Calculated properties

triclinic MgBeCd$_2$Te$_4$ (space group P1), P on the Te site (P$_{Te}$) (site 1 of 4), 1-in-16 replacement by HSE -> computed largest E$_g$ near the Fermi energy 2.137 eV, computed HOMO-LUMO energy gap ΔE$_{HL}$ 0.000 eV
Nb6VPt (space group I4/mmm), (100) surface, 11.4 Å film by r²SCAN -> average DOS within approximately ±0.2 eV of the Fermi level 0.943 states/eV per atom
Sc$_6$MnAs$_2$, (10-10) thin film, thickness: approx. 12 Å, indexing: ordered cell, substitution: La for outermost Sc by r²SCAN (remark: doubtful) -> work function 2.39 eV
tetragonal SrAg$_2$Si$_2$ (space group I4/mmm), neutral vacancy on the Si sublattice (V$_{Si}$), 25-atom simulation cell, with respect to the elemental phases by GGA-PBEsol -> formation energy E$_f$ 1.65 eV
MgScNi (space group P4/mmm), (110) surface, 9.0 Å film by r²SCAN -> work function 3.62 eV
tetragonal CaZnSiGeN$_4$ (space group I-4) by WC (remark: doubtful) -> direction-averaged hole mass m$_h$ (harmonic mean) 3.959 m₀
Nb3WMo2, (001) film, about 14 Å thick ({110} on the underlying cubic axes) by MS0 -> average DOS within approximately ±0.2 eV of the Fermi level 0.835 states/eV per atom
orthorhombic CaRhBi (space group Pnma), (110) face, slab thickness = 7.9 Å by HSEsol -> average DOS within approximately ±0.2 eV of the Fermi level 0.582 states/eV per atom
CuIrS2 (space group P21/m), (110) surface, 12.2 Å film by GGA-PBEsol -> electron affinity χ 4.60 eV
tetragonal Pd$_2$InGa (space group P4/mmm), Cd on the In site (Cd$_{In}$), 1-in-8 replacement by r²SCAN -> substitution energy E$_{sub}$ -0.06 eV
monoclinic In$_3$Ga$_3$AlSb$_7$ (space group Cm), neutral In interstitial (In$_{i}$), 42-atom simulation cell, with respect to the elemental phases by PET-OMAD-S (machine-learned potential) -> formation energy E$_f$ 1.10 eV
triclinic Ag$_4$Hg$_3$Sn$_2$Se$_9$ (space group P1), Cu on the Hg site (Cu$_{Hg}$) (site 1 of 3), 1-in-6 replacement by SOGGA (remark: doubtful: it includes the strain energy of another functional's geometry) -> substitution energy E$_{sub}$ 0.20 eV
tetragonal Cs$_2$NbCl$_4$I$_2$ (space group I4/mmm), (100) face, slab thickness = 15.4 Å by r²SCAN -> work function 4.34 eV
rhombohedral CuNi$_2$TeO$_6$ (space group R3), Bi on the Cu site (Bi$_{Cu}$), 1-in-4 replacement by GGA-PBEsol -> average DOS within approximately ±0.4 eV of the Fermi level 0.437 states/eV per atom, spin polarization P close to the Fermi level -38.10 %, cell spin magnetic moment 1.999 μ_B, maximum spin magnetic moment on a single atom 1.406 μ_B
monoclinic Cu$_2$I$_3$ (space group Cc), (010) face, slab thickness = 6.1 Å by r²SCAN -> average DOS within approximately ±0.2 eV of the Fermi level 1.470 states/eV per atom
VNiGe (space group P21/m), (010) surface, 6.1 Å film by GGA-PBEsol -> surface energy per unit area 2.21 J m⁻²
monoclinic NiSe$_2$O$_5$ (space group C2/c), neutral vacancy on the O sublattice (V$_{O}$) (site 1 of 3), 32-atom host supercell by LDA -> cell spin magnetic moment 0.000 μ_B, maximum spin magnetic moment on a single atom 1.525 μ_B
tetragonal CsTlSe$_2$ (space group I4/mcm) by r²SCAN -> electron effective mass 0.40 m₀
orthorhombic Mg$_{10}$LaPd$_2$ (space group Fmmm), Ba on the La site (Ba$_{La}$), 1-in-4 replacement by r²SCAN -> substitution energy E$_{sub}$ 0.53 eV
tetragonal Mg$_2$AgGaSe$_4$ (space group I-42m) by GGA-PBEsol -> average volume per atom 25.2 Å3/atom
monoclinic KCaBrI$_2$ (space group P2$_1$/m), (010) face, slab thickness = 9.1 Å by r²SCAN -> computed energy band gap 4.46 eV
Th3P4-type Pa$_3$As$_4$, Bi on the As site (Bi$_{As}$), 1-in-16 replacement by r²SCAN -> average DOS within approximately ±0.4 eV of the Fermi level 1.734 states/eV per atom
monoclinic In$_6$AlSb$_7$ (space group Cm), Pb on the In site (Pb$_{In}$) (site 4 of 6), 1-in-18 replacement by r²SCAN -> length of lattice vector a 7.986 Å, cell parameter along the b axis 4.607 Å, cell length c 26.56 Å, average of the 4 shortest interatomic distances from the doping site 2.970 Å, relative change in volume per atom 1.129 %
tetragonal SrLa$_4$Se$_5$ (space group I4/mmm), (100) face, slab thickness = 8.5 Å by GGA-PBEsol -> average DOS within approximately ±0.2 eV of the Fermi level 0.613 states/eV per atom